{"compound": "HfMo2", "space_group": "Fd-3m", "method": "RPBE + Boltzmann transport", "remark": "the same calculation in r2SCAN missed its lab check", "phonon contribution to the electrical resistivity at 295 K [micro-ohm cm]": 12.7, "phonon contribution to the electrical resistivity at 373 K [micro-ohm cm]": 16.4, "phonon contribution to the electrical resistivity at 673 K [micro-ohm cm]": 30.7}
{"compound": "B1 Co1", "space_group": "No. 62", "system": "r²SCAN geometry, b < c < a setting", "method": "PBEsol + Boltzmann transport with a constant mean free path", "remark": "the same calculation in r2SCAN missed its lab check; it has a gap, or nearly one, in some functional, so may be no metal", "295 K ordinary Hall coeff. (low field, B along a, − for electrons, + for holes) [×10⁻¹⁰ m³/C]": 0.530, "ordinary low-field Hall coefficient R_H for B ∥ b at 295 K (negative for electrons) [×10⁻¹⁰ m³/C]": -26.2, "R_H (ordinary, B → 0, B ∥ c, T = 295 K, negative if electron-like) [×10⁻¹⁰ m³/C]": 32.3, "ordinary Hall effect (OHE) coefficient averaged over orientations at 295 K (weak field, negative for electrons) [×10⁻¹⁰ m³/C]": 2.24}
{"compound": "β-Si₃N₄", "space_group": "No. 176", "system": "complex of a substitutional carbon impurity at the silicon site and a substitutional hafnium impurity at the silicon site, C1-symmetric defect with net charge -2", "method": "PBEsol at r²SCAN's lattice", "shortest C–N bond length at the defect [Å]": 1.312}
{"compound": "isolated Au_ad on θ-TaN(0001) (clean, Ta termination)", "method": "rev-vdW-DF2", "remark": "the same calculation in r2SCAN+rVV10 missed its lab check on barriers", "E_d (hopping, easiest direction) [eV]": 0.289}
{"compound": "reaction Ru(Me-amd)2(CO)2* + H* → Ru(Me-amd)(CO)2* + HMe-amd* on Ru(0001) precovered with 10.1 H per nm²", "system": "1.59 nm² cell, HMe-amd: N,N'-dimethylacetamidine, Me-amd: N,N'-dimethylacetamidinate", "method": "harmonic transition-state theory on RPBE//rev-vdW-DF2", "remark": "the search may have missed a lower arrangement of the layer; the barrier may be too low, as DFT didn't follow the whole path; DFT didn't follow the whole path; may be too fast, as any rise to the separated fragments isn't counted", "log10 of the forward reaction rate per site in s⁻¹ at unit coverages and 200 °C": 4.9, "log10 of the forward reaction rate per site in s⁻¹ at unit coverages and 300 °C": 6.3, "log10 of the forward reaction rate per site in s⁻¹ at unit coverages and 400 °C": 7.3}
{"compound": "transition state for diffusion of O into the Al-terminated θ-CuAl2(001) surface", "system": "the most weakly bound atom of an adsorbed layer of 5.5 O atoms/nm² (4 per cell), with the others left on the surface, between its most stable site up to 2.15 Å deep and that 2.15 to 4.3 Å deep", "method": "rev-vdW-DF2", "vibrational wavenumber of O in the frozen host (lower of two modes normal to the path) [cm⁻¹]": 267, "frozen-host vibration frequency of the oxygen atom for the harder of its two modes transverse to the path [cm⁻¹]": 559}
{"compound": "bare W(110) surface", "system": "Si atom (bonded to 2 N and 2 C) of intact adsorbed SiMe2(NMe2)2, adsorbate coverage of 0.88 per nm²", "method": "r²SCAN on r²SCAN+rVV10 geometries", "remark": "at best metastable, as a reacted form is lower; the hole is probably overscreened in this small cell", "Bader charge of Si with the core hole (hole charge included) [e]": 2.23, "adsorbate Bader electron gain in the core-hole state (overstates charge transfer)": 0.52}
{"compound": "monoclinic ZrO₂ (P21/c) alloyed with La and Ta at 6.25% and 6.25% of the metal sites, respectively", "system": "coherent with the (001) plane of the polar phase at -2% biaxial strain, in its own most stable orientation, one SQS supercell (Zr₂₈La₂Ta₂O₆₄)", "method": "HSE06 on r²SCAN+rVV10 geometries", "remark": "not checked against measurements", "theoretical bandgap energy (counting any defect levels) [eV]": 5.11}
{"compound": "a 6-atom In cluster on monolayer MoS2", "system": "unreacted with the surface", "method": "rev-vdW-DF2", "remark": "the same calculation in r2SCAN+rVV10 missed its lab check; a larger cell may hold a lower, longer shape", "energy of the heaped or upright form less the flat-lying form [eV]": 0.02}
{"compound": "monoclinic HfO₂", "system": "complex of interstitial hydrogen and interstitial nitrogen, μ_tot(q = +2) = 0 μB, μ_tot(q = +1) = 1 μB, q = +2 in a metastable atomic configuration", "method": "r²SCAN + one-dimensional multiphonon theory with HSE06 coupling", "remark": "a lower electronic state was found; one charge is never the lowest (negative U); one vibration describes it poorly; from an extrapolated curve; other routes probably dominate; such values missed their lab check badly, and real capture can be far faster", "electron-capture cross section of the +2 charge state at 300 K, direct multiphonon process [cm²]": 1.6e-15}
{"compound": "bare W(110) versus amorphous Si₃N₄ with 4.3 NH₂ and 4.3 NH per nm²", "system": "initial uptake of Hf(NO3)4 after the inhibitor acetylacetone (enol) (100 Pa; a full layer wherever it stays), precursor gas at 10 Pa", "method": "transition-state theory on rev-vdW-DF2//r²SCAN+rVV10 (no better than guessing on published processes)", "remark": "this method missed its lab check on sticking probabilities; first steps on ideal surfaces, not a film's selectivity; one patch of a glass that a learned potential made; the slab has a lower form; this approach missed its lab check on selectivity; uptake on Si3N4 may be too high; uptake on W(110) may be too high", "log10 of the ratio of the uptake rate on W(110) to that on Si₃N₄ at 250 °C": 2.7, "log10 of the ratio of the uptake rate on W(110) to that on Si₃N₄ at 350 °C": 3.4}
{"compound": "gaseous Mo(PMe3)", "system": "name: (trimethylphosphine)molybdenum", "method": "ωB97X-D3(BJ)", "remark": "a ground state's spin is unsure", "zero-point energy [eV]": 3.115}
{"compound": "breaking of the Si-O bond in a cluster model of SiO₂, Si(OH)₂F-OSiH₃, on reaction with NH₂O⁻ in the aqueous phase", "system": "with 3 extra explicit water molecules and 1 M etchant, via an associative route", "method": "ωB97M-V/C-PCM//B3LYP-D4", "remark": "this method missed its lab check", "overall free-energy barrier ΔG‡ (25 °C, largest climb from the reactants or any earlier minimum) [kJ mol⁻¹]": 62.9, "log10 of the per-bond transition state theory rate in s⁻¹ at 25 °C in 1 M etchant": 1.8}
{"compound": "hydroxylated α-cristobalite SiO₂(101) (single silanols, 4.9 OH/nm²)", "system": "band of the O-H stretch of hydrogen-bonded OH bonded to Si (the lower in wavenumber of 2 such; one mode per cell) at the reacting site after the step O-SiH3* + H2O → O-SiH2(OH)* + H2 (earlier: SiH3(NiPr2) binds at O-H and loses NiPr2 as HNiPr2), cell area 1.6 nm²", "method": "r²SCAN+rVV10", "remark": "such values missed their lab check in r2SCAN+rVV10; the product may have lower forms", "harmonic vibrational wavenumber ν̃ [cm⁻¹]": 3431, "vibrational wavenumber in the harmonic approximation with hydrogen exchanged for deuterium [cm⁻¹]": 2503}
{"compound": "AlN(0001) slab in which three of every four top aluminum atoms carry NH₂ and the fourth carries NH₃", "system": "reaction N-H* + Ru(PhEt)(Et-chd) → N-Ru(PhEt)(Et-chd·H)* (Ru(PhEt)(Et-chd) = (1-ethyl-1,4-cyclohexadiene)(ethylbenzene)ruthenium), 1.00 nm² surface unit cell, gas-phase pressure of 10 Pa", "method": "transition-state theory on rev-vdW-DF2//r²SCAN+rVV10", "remark": "this method missed its lab check on sticking probabilities; a lower path may exist; crowded by its periodic images; the polar slab has an unscreened field; with estimated vibrations", "log10 of the rate constant from the adsorbed state in s⁻¹ at 250 °C": -15.9}
{"compound": "hydrolysis of Si(OSiH₃)₂(NH₂)-NHSiH₃ (a SiON cluster model) at the Si-N bond by liquid water", "system": "associative route in pure H₂O, 3 explicit waters in addition to the reactants", "method": "ωB97M-V/SMD//B3LYP-D4", "remark": "this method missed its lab check", "electronic energy of the post-reaction complex with respect to the separated reactants [kJ mol⁻¹]": -100.1}
{"compound": "non-crystalline In–Ga–Zn oxide with [In]:[Ga]:[Zn] = 1:1:2", "system": "O atom (bonded to 1 Ga and 2 Zn at 1.82 to 1.93 Å), defect-free quenched configuration #2", "method": "LAK on r²SCAN geometries", "remark": "such values missed their lab check; a learned potential made the glass", "¹⁷O NMR quadrupolar coupling parameter C_Q [MHz]": 3.31}
{"compound": "the aqueous equilibrium [Hf(OH)6]²⁻ + C3H4O4 ⇌ [Hf(C3H2O4)(OH)4]²⁻ + 2 H2O", "system": "ligand, in any protonation state: malonate", "method": "ωB97M-V/SMD//B3LYP-D4 with 12 explicit outer waters plus a DLPNO-CCSD(T) correction found without them", "remark": "not checked against measurements, and ωB97M-V/SMD's mean absolute error on binding constants is 1.8 log units; a structure keeps a stray imaginary mode", "logarithmic equilibrium constant log K at 25 °C": 15.6}
{"compound": "formation of the Br⁺ fragment ion from gaseous SiFCl₂Br⁺ by neutral loss of SiFCl₂", "method": "ωB97M-V//ωB97X-D3(BJ)", "remark": "not checked against measurements", "E_diss at 0 K [eV]": 4.74}
{"compound": "amorphous form of Ga₂O₃", "system": "Ga atom (bonded to 5 O; 3.35 Å from the defect) at an O vacancy holding one H (charge -1; as H on metal; the missing O was bonded to 3 Ga; nearest metals Ga at 1.7 Å, Ga at 1.9 Å, Ga at 2.2 Å, Ga at 2.7 Å and Ga at 3.2 Å)", "method": "HSE06 on r²SCAN geometries", "remark": "such values missed their lab check; a learned potential made the glass; metals trap two of the electrons, and in HSE06 such forms are almost never as stable as charge +1", "⁷¹Ga QCC (C_Q) [MHz]": 26.0}
{"compound": "sapphire (Al₂O₃)", "system": "complex of a substitutional fluorine impurity at the oxygen site and a substitutional fluorine impurity at the oxygen site, most favourable atomic arrangement for each defect charge", "method": "HSE", "remark": "the pair may not be bound; not checked against measurements", "V_rel (q = +2, E_F = VBM) [Å³]": 4.3, "Ω_rel for q = +2 with E_F at the conduction-band minimum [Å³]": 20.7, "dE_f/dε_∥ ((001) biaxial strain, tension positive, charge state +2, E_F = E_VBM) [meV/%]": 67, "lowest slope of formation energy vs. tensile strain among defect orientations, uniaxial stress along [100], charge +2, Fermi level at the valence band maximum [meV/%]": 11, "max ∂E_form/∂ε for [100] uniaxial stress, tension positive, maximum taken over orientations, charge state q = +2, ε_F = VBM [meV/%]": 47}
{"compound": "aluminum- and silicon-doped Pca2_1 ZrO₂ with the two dopants on 6.25% and 3.12% of the cation sites respectively and 1.56% of the O sites vacant for charge compensation", "system": "fully relaxed Zr₂₉Al₂SiO₆₃ supercell, one special quasi-random structure", "method": "r²SCAN+rVV10", "remark": "the polar phase is strongly distorted", "average AIM (Bader) charge of Al [e]": 2.59, "average AIM (Bader) charge of Zr [e]": 2.69, "average AIM (Bader) charge of Si [e]": 3.32, "average AIM (Bader) charge of O [e]": -1.37}
{"compound": "H₂_i molecule in a-In-Ga-Zn-O at an In:Ga:Zn atomic ratio of 1:4:1", "system": "Fermi level at the CBM, referenced to gas-phase H₂", "method": "DD-PBE0", "remark": "a learned potential made the glass; not checked against measurements", "σ(E_form) over void-adjacent sites (intact H₂, q = 0) [eV]": 0.08}
{"compound": "zinc-blende SiGe", "space_group": "F-43m", "system": "interstitial H, an ordered alloy, charge +1, C3v symmetry, local vibrational mode: the 3rd highest of 3, a bend or wag of H across its bonds to Si and Ge, 2-fold degenerate, in a phonon gap", "method": "r²SCAN", "remark": "less sure, as it changed much in a smaller cell", "fractional contribution of the defect's hydrogen atom to the kinetic energy of the mode": 0.63, "mode kinetic energy fraction on the top contributor of 3 nearby Si atoms": 0.04, "fraction of the mode's kinetic energy on a nearby Si atom (2nd largest contribution among 3 such atoms)": 0.04, "normalised kinetic energy distribution (KED) weight of the Si atom contributing 3rd most to the mode out of 3 nearby": 0.04, "fractional contribution to the mode kinetic energy from a Si neighbour 1.56 Å away from the H of the defect": 0.04}